| crystal | symmetry | functional | remark | result |
|---|---|---|---|---|
| Ag2HgSiSeTe3 | Cm | r²SCAN | - | mh* (harmonic average over directions) 0.190 mₑ |
| BeHg3S4 | P-43m | PBEsol | - | mh* (harmonic average over directions) 0.870 mₑ; polycrystalline shear modulus in the Voigt-Reuss-Hill approximation 22.96 GPa; Hill-averaged Young's modulus 61.91 GPa; elastic modulus C11 86.47 GPa; elastic modulus C12 58.86 GPa; elastic modulus C44 32.27 GPa |
| Al2Si2O7 | C2/m | r²SCAN-L | doubtful | mh* (harmonic average over directions) 2.044 mₑ |
| BaZnOTe | P63mc | r²SCAN | - | mh* (harmonic average over directions) 0.370 mₑ |
| ordered SnS0.5Se1.5 | P-1 | r²SCAN+rVV10 | doubtful | mh* (harmonic average over directions) 1.137 mₑ |
| KLi2P | R-3m | LDA | - | mh* (harmonic average over directions) 0.398 mₑ |
| ordered In0.5Al0.5BN2 | I-4 | vdW-DF3-opt2 | - | mh* (harmonic average over directions) 1.232 mₑ |
| CsMg2Cd2P3 | P4mm | SCAN | - | mh* (harmonic average over directions) 0.629 mₑ |
| Al3As2Sb | P3m1 | LDA | - | mh* (harmonic average over directions) 0.232 mₑ; polycrystalline shear modulus in the Voigt-Reuss-Hill approximation 36.58 GPa; Hill-averaged Young's modulus 92.99 GPa; elastic modulus C11 122.6 GPa; elastic modulus C12 42.49 GPa |
| InSb2O4Br | P4/mmm | PBEsol | - | mh* (harmonic average over directions) 0.688 mₑ; polycrystalline shear modulus in the Voigt-Reuss-Hill approximation 42.61 GPa; Hill-averaged Young's modulus 109.2 GPa; elastic modulus C11 182.7 GPa; elastic modulus C12 119.1 GPa |
| LuSc2AlO6 | R3 | r²SCAN+D3(BJ)-ATM | - | mh* (harmonic average over directions) 2.020 mₑ; largest normal-mode wavenumber at the simulation cell's Brillouin-zone center 666.9 cm-1; energy of mixing ΔE_mix (reference states: LuSc3O6 and LuAl3O6, both in space group R3) 40.31 meV atom⁻¹ |
| ZrSe2S6 | C2/m | rVV10 | - | mh* (harmonic average over directions) 0.317 mₑ |